Computed values

At the DFT-PBEsol level, ScB₂C₂ in P4/mbm, tetragonal (at the lattice parameters of YB₂C₂) shows a ⟨dNN⟩ of 1.743 Å and an avg. NN distance at the Sc site (16 neighbors) of 2.685 Å.